Calculated properties

r2SCAN+rVV10 run on bare GaAs(111)B-(2×2), neutral Si atom on Ga's site, surface cell area 1.66 nm² (remark: this method missed its lab check) finished: E_seg(6→4), negative = favourable = -0.01 eV
detailed balance with unit sticking on RPBE//rev-vdW-DF2 run on adsorbed O2 on Si-terminated NiSi2(111) (remark: the same calculation in rev-vdW-DF2 missed its lab check on binding energies; some starts fell apart, so it may be short-lived) finished: log10 k_des (s⁻¹) at 200 °C = 1.4, log10 k_des (s⁻¹) at 300 °C = 3.8, log10 k_des (s⁻¹) at 400 °C = 5.4